formula & symmetry & functional & result \\
\hline
trigonal Ca$_2$GeBr$_6$ & P$\bar{3}$1m & r²SCAN+rVV10 & 1D u$_{rms}$(Ca) at 0 K 0.058 Å; 1D u$_{rms}$(Ge) at 0 K 0.052 Å; 1D u$_{rms}$(Br) at 0 K 0.053 Å \\
trigonal SrMgZnF$_6$ & P$\bar{3}$1c & r2SCAN & 1D u$_{rms}$(Sr) at 0 K 0.043 Å; 1D u$_{rms}$(Mg) at 0 K 0.052 Å; 1D u$_{rms}$(Zn) at 0 K 0.044 Å; 1D u$_{rms}$(F) at 0 K 0.066 Å \\
monoclinic NdSbO$_4$ & P2$_1$/c & r2SCAN & 1D u$_{rms}$(Nd) at 0 K 0.032 Å; 1D u$_{rms}$(Sb) at 0 K 0.028 Å; 1D u$_{rms}$(O) at 0 K 0.056 Å \\
rhombohedral NiAl$_2$GeO$_6$ & R3 & r²SCAN+U & 1D u$_{rms}$(Ni) at 0 K 0.037 Å; 1D u$_{rms}$(Al) at 0 K 0.042 Å; 1D u$_{rms}$(Ge) at 0 K 0.032 Å; 1D u$_{rms}$(O) at 0 K 0.048 Å \\
tetragonal CsPb & I4$_1$/acd & r2SCAN & 1D u$_{rms}$(Cs) at 0 K 0.056 Å; 1D u$_{rms}$(Pb) at 0 K 0.045 Å \\
monoclinic Rb$_6$AlSb$_3$ & P2$_1$/m & r²SCAN+rVV10 & 1D u$_{rms}$(Rb) at 0 K 0.059 Å; 1D u$_{rms}$(Al) at 0 K 0.058 Å; 1D u$_{rms}$(Sb) at 0 K 0.048 Å \\
Ba2BiAlO6 & Fm-3m & r2SCAN & 1D u$_{rms}$(Ba) at 0 K 0.033 Å; 1D u$_{rms}$(Bi) at 0 K 0.024 Å; 1D u$_{rms}$(Al) at 0 K 0.046 Å; 1D u$_{rms}$(O) at 0 K 0.060 Å \\
trigonal CoMnWO$_6$ & P$\bar{3}$1c & r²SCAN+U & 1D u$_{rms}$(Co) at 0 K 0.042 Å; 1D u$_{rms}$(Mn) at 0 K 0.036 Å; 1D u$_{rms}$(W) at 0 K 0.028 Å; 1D u$_{rms}$(O) at 0 K 0.052 Å \\
AuBe5-type ZrCu$_5$ & - & r2SCAN & 1D u$_{rms}$(Zr) at 0 K 0.038 Å; 1D u$_{rms}$(Cu) at 0 K 0.043 Å \\
orthorhombic BaPdO$_2$ & Cmcm & r2SCAN & 1D u$_{rms}$(Ba) at 0 K 0.037 Å; 1D u$_{rms}$(Pd) at 0 K 0.035 Å; 1D u$_{rms}$(O) at 0 K 0.060 Å \\
orthorhombic CaSc$_2$S$_4$ & Pnma & r2SCAN & 1D u$_{rms}$(Ca) at 0 K 0.055 Å; 1D u$_{rms}$(Sc) at 0 K 0.046 Å; 1D u$_{rms}$(S) at 0 K 0.051 Å \\
Cs2RbV3F12 & P-1 & r²SCAN+U & 1D u$_{rms}$(Cs) at 0 K 0.052 Å; 1D u$_{rms}$(Rb) at 0 K 0.050 Å; 1D u$_{rms}$(V) at 0 K 0.042 Å; 1D u$_{rms}$(F) at 0 K 0.070 Å \\
tetragonal FeCr$_2$O$_4$ & I4$_1$/amd & r²SCAN+U & 1D u$_{rms}$(Fe) at 0 K 0.044 Å; 1D u$_{rms}$(Cr) at 0 K 0.035 Å; 1D u$_{rms}$(O) at 0 K 0.050 Å \\
rhombohedral La$_6$WO$_{12}$ & R$\bar{3}$ & r2SCAN & 1D u$_{rms}$(La) at 0 K 0.033 Å; 1D u$_{rms}$(W) at 0 K 0.027 Å; 1D u$_{rms}$(O) at 0 K 0.059 Å \\
rhombohedral Y$_4$Ti$_3$GeO$_{14}$ & R$\bar{3}$m & r2SCAN & 1D u$_{rms}$(Y) at 0 K 0.042 Å; 1D u$_{rms}$(Ti) at 0 K 0.042 Å; 1D u$_{rms}$(Ge) at 0 K 0.033 Å; 1D u$_{rms}$(O) at 0 K 0.054 Å \\
beta-Ca$_3$N$_2$ & - & r2SCAN & 1D u$_{rms}$(Ca) at 0 K 0.049 Å; 1D u$_{rms}$(N) at 0 K 0.062 Å \\